Compound  Symmetry  Case  Functional  Result
Ir₂B₃  P6₃/mmc, hexagonal  (101̄0) surface plane  r2SCAN  WF 5.25 eV
ZrSi₂O₆  C2/c, monoclinic  -  derived from HSE06, and from the study of doping limits (r2SCAN, against HSE06's band edges)  energy difference between the n-type and p-type doping limits 5.45 eV
Sc₇Hf₁₆TiN₁₆  Fmmm, orthorhombic  -  r2SCAN  rigidity modulus 114 GPa; E 283 GPa
Ta₅Te₂  I4/mmm, tetragonal  -  r2SCAN+rVV10  calculated density 13.01 g/cm3; energy relative to competing phases -2 meV atom⁻¹; energy of cohesion 6.90 eV/atom; DOS(EF) 0.55 per eV per atom
C₆O₂F₄  P2₁/c, monoclinic  -  r2SCAN+rVV10  rigidity modulus 6 GPa; E 15 GPa
Mn₂Co₃Al  P3̄m1, trigonal  -  r2SCAN  rigidity modulus 124 GPa; E 307 GPa
LiCaAlF₆ (LiCAF)  -  (101̄0) surface plane  r2SCAN  surface energy per unit area 0.63 J m-2
SbAs  R3m, rhombohedral  -  r2SCAN+D4  bulk modulus B0 43 GPa
Ti₄Ta₂C₅  C2/m, monoclinic  -  r2SCAN  E_form -0.96 eV/atom
AgCu7In8Te16  I-4  -  r2SCANh  theoretical electronic band gap 1.03 eV
Mg₂BN₂Br  C2/c, monoclinic  -  HSE06  theoretical electronic band gap 4.62 eV
Pt₂GeBi₃  Pm, monoclinic  (110) surface plane  RPA, on RPBE's structures  OH adsorption energy (RPA) -0.33 eV; ΔE_O* (RPA) 0.61 eV; atomic oxygen adsorption energy minus OH adsorption energy within the random-phase approximation (RPA) 0.94 eV